Computed values

r²SCAN+rVV10 run on Pm4HgS2(10-10) surface in P63/mmc, no. 194 finished: E_surf = 0.89 J/m^2
isotropic Eliashberg theory in r²SCAN run on Sc2InS in P63/mmc, no. 194 finished: superconducting transition temperature from isotropic Eliashberg theory = 0.0 K
r2SCAN meta-GGA run on Sr2Pd3Sn5 in Ibam, no. 72 finished: atomic volume = 24.2 Å^3/atom
r2SCAN meta-GGA run on V4Ga3 in I4/mmm, no. 139 finished: shear modulus G = 70 GPa, Young's modulus = 174 GPa
perturbation theory (r²SCAN) run on spinel ZnIn2O4 in Fd-3m, no. 227 finished: AMSET input high-frequency relative permittivity = 4.2
r2SCAN meta-GGA run on SmPdCd(11-20) surface in P-62m, no. 189 finished: E_surf = 1.14 J/m^2
r2SCAN meta-GGA run on Sr3IrN3 in P63/m finished: shear modulus G = 40 GPa, Young's modulus = 101 GPa
HSE06 hybrid DFT run on AgCuHgSnS4 in I-4, no. 82 finished: formation energy from the elements = -0.36 eV per atom
MPB, on r²SCAN with the gap of HSE06 run on MgCd7O8 in P3m1 finished: lower wavelength bound of a waveguide's anomalous-dispersion regime = 1611 nm
Boltzmann equation in r²SCAN, with Cu's mass set to 200 run on CuPt2S4 in P2/m, temperature: 300, mass of: Cu, mass: 200.0 finished: share of κ_lat due to interband phonon tunnelling at room temperature (r2SCAN, Boltzmann equation, mass substitution on one element) = 2.99 %, relative weight of four-phonon processes in the scattering of heat-conducting phonons at room temperature after changing the mass of one atomic species (r2SCAN Boltzmann transport) = 8.8 %, mean free path Λ50 at which the normalized cumulative κ_lat reaches 0.5 (r²SCAN BTE, one element's mass modified, T = 300 K) = 80.9 nm, a-axis lattice thermal conductivity κ_lat at room temperature with mass substitution on one element (r2SCAN, phonon BTE) = 5.57 W m-1 K-1, r2SCAN lattice thermal conductivity κ_lat in the b direction at room temperature from the Boltzmann transport equation with one element's mass altered = 4.77 W m-1 K-1, lattice thermal conductivity along the c axis at room temperature (BTE, r2SCAN, one element's mass modified) = 4.20 W m-1 K-1
r2SCAN meta-GGA run on NbPS in Immm, no. 71 finished: Allen-Dynes logarithmic average frequency ωln calculated with the r2SCAN functional = 19.5 meV, λL (clean limit, r2SCAN) = 91 nm, coherence length ξ of the defect-free superconductor calculated with the r2SCAN functional = 80 nm, relative spread of the superconducting gap Δk across the Fermi surface in r2SCAN = 131 %, λep⟨(ħω)²⟩ with the r²SCAN functional = 388 meV²
r2SCAN meta-GGA run on YPd2Si2 in I4/mmm, no. 139 finished: atomic volume = 17.0 Å^3/atom
r²SCAN, from the optical spectrum run on Y2NiB10 in Pbam, no. 55 finished: plasma frequency ωp of the free electrons = 3.25 eV
rev-vdW-DF2 run on ZrS5 in Cmcm, no. 63 finished: formation energy from the elements = -0.75 eV per atom
Kwant, on bands from HSE06 with spin-orbit coupling run on chalcopyrite MgGeAs2 finished: peak forward tunneling current density = 2.7 log₁₀ of A/cm², tunnelling resistance at zero bias = -4.1 log₁₀ of Ω cm², tunnelling current at a reverse bias of 0.3 V = 4.16 log₁₀ of A/cm²
r2SCAN meta-GGA run on B2 HfRu finished: Fermi velocity (RMS average) = 8.34 10⁵ m/s, ħω_p,a = 4.26 eV, plasma frequency for light polarized along b = 4.26 eV, plasma frequency for light polarized along c = 4.26 eV